Computed values

According to LAK on r2SCAN geometries, a Ga atom (bonded to 4 O; 3.04 Å from the defect) at an O vacancy holding two H (charge 0; as two H on metals; the missing O was bonded to 1 Ga and 3 Zn; nearest metals Zn at 1.7 Å, Zn at 1.9 Å, Zn at 2.5 Å, Ga at 3.1 Å and In at 3.4 Å) in amorphous InGaZnO₄ (remark: such values missed their lab check; a learned potential made the glass; the sign means little, as η is near 1) has a ⁷¹Ga quadrupolar coupling constant C_Q of -17.9 MHz.